Calculated properties

At the PBEsol on HSE06 geometries level, the (In_Si + Fe_i) complex in diamond cubic silicon (charge +1, spin 2, about Cs symmetry, nucleus: Fe with 9 Si at 2.41 to 2.85 Å and 1 In at 2.77 Å, part of the defect and with the most spin) (remark: transition-metal guests' couplings missed their lab check; another electronic state than HSE06's; not a gapped ground state in this method; the orbital term is left out, and may be large) shows a ⁵⁷Fe Fermi contact coupling of -7.35 MHz and a ⁵⁷Fe dipolar hyperfine parameter A_dip (A∥ = A_iso + 2A_dip) of 0.22 MHz.
According to PBEsol on HSE06 geometries, a Fe_Si center in β-silicon nitride (charge -1, spin 5/2, about Cs symmetry, nucleus: Fe with 4 N at 1.89 to 1.90 Å, part of the defect and with the most spin) (remark: transition-metal guests' couplings missed their lab check; the orbital term is left out, and may be large) has a ⁵⁷Fe Fermi contact coupling of -11.4 MHz and a ⁵⁷Fe dipolar hyperfine parameter A_dip (A∥ = A_iso + 2A_dip) of 0.35 MHz.
According to HSE, a Fe_i center in 4H-silicon carbide (4H polytype, charge -1, spin 1/2, about C1 symmetry, nucleus: Fe with 4 C at 1.98 to 2.02 Å and 6 Si at 2.19 to 2.27 Å, part of the defect and with the most spin) (remark: transition-metal guests' couplings missed their lab check; the orbital term is left out, and may be large) has a ⁵⁷Fe Fermi contact coupling of -16.5 MHz and a ⁵⁷Fe dipolar hyperfine parameter A_dip (A∥ = A_iso + 2A_dip) of 13.3 MHz.
At the PBEsol on HSE06 geometries level, Fe on Ga's site next to a vacancy of Ga in wurtzite GaN (P63mc) (charge -2, spin 3, about C1 symmetry, nucleus: Fe with 4 N at 1.84 to 2.00 Å, part of the defect and with the most spin) (remark: transition-metal guests' couplings missed their lab check; not a gapped ground state in this method; the orbital term is left out, and may be large) shows a ⁵⁷Fe Fermi contact coupling of -8.05 MHz and a ⁵⁷Fe dipolar hyperfine parameter A_dip (A∥ = A_iso + 2A_dip) of -0.36 MHz.
According to HSE, Fe on Al's site in alpha-Al2O3 (R-3c) (charge +2, spin 3/2, about C3 symmetry, nucleus: Fe with 6 O at 1.80 to 1.91 Å, part of the defect and with the most spin) (remark: transition-metal guests' couplings missed their lab check; the orbital term is left out, and may be large) has a ⁵⁷Fe Fermi contact coupling of -14.2 MHz and a ⁵⁷Fe dipolar hyperfine parameter A_dip (A∥ = A_iso + 2A_dip) of 0.04 MHz.
At the PBEsol on HSE06 geometries level, a Fe_Ti center in rutile titania (charge 0, spin 2, about D2h symmetry, nucleus: Fe with 6 O at 1.87 to 2.06 Å, part of the defect and with the most spin) (remark: transition-metal guests' couplings missed their lab check; the orbital term is left out, and may be large) shows a ⁵⁷Fe Fermi contact coupling of -11.9 MHz and a ⁵⁷Fe dipolar hyperfine parameter A_dip (A∥ = A_iso + 2A_dip) of 3.37 MHz.
According to HSE, a Fe_Zr center in monoclinic zirconium dioxide (charge -1, spin 5/2, about C1 symmetry, nucleus: Fe with 6 O at 1.96 to 2.34 Å, part of the defect and with the most spin) (remark: transition-metal guests' couplings missed their lab check; the orbital term is left out, and may be large) has a ⁵⁷Fe Fermi contact coupling of -21.2 MHz and a ⁵⁷Fe dipolar hyperfine parameter A_dip (A∥ = A_iso + 2A_dip) of 0.11 MHz.
At the HSE level, a Fe_Hf center in m-hafnia (charge -1, spin 5/2, about C1 symmetry, nucleus: Fe with 6 O at 1.96 to 2.30 Å, part of the defect and with the most spin) (remark: transition-metal guests' couplings missed their lab check; the orbital term is left out, and may be large) shows a ⁵⁷Fe Fermi contact coupling of -21.3 MHz and a ⁵⁷Fe dipolar hyperfine parameter A_dip (A∥ = A_iso + 2A_dip) of 0.10 MHz.
According to HSE, Fe on Zn's site in wurtzite ZnO (P63mc) (charge +1, spin 5/2, about C3v symmetry, nucleus: Fe with 4 O at 1.89 to 1.90 Å, part of the defect and with the most spin) (remark: transition-metal guests' couplings missed their lab check; the orbital term is left out, and may be large) has a ⁵⁷Fe Fermi contact coupling of -19.0 MHz and a ⁵⁷Fe dipolar hyperfine parameter A_dip (A∥ = A_iso + 2A_dip) of 0.02 MHz.
At the HSE level, a Fe_i center in zincblende SiGe (an ordered alloy, charge 0, spin 1, about Td symmetry, nucleus: Fe with 4 Si at 2.41 to 2.42 Å and 6 Ge at 2.80 to 2.81 Å, part of the defect and with the most spin) (remark: transition-metal guests' couplings missed their lab check; the orbital term is left out, and may be large) shows a ⁵⁷Fe Fermi contact coupling of -21.3 MHz and a ⁵⁷Fe dipolar hyperfine parameter A_dip (A∥ = A_iso + 2A_dip) of 0.00 MHz.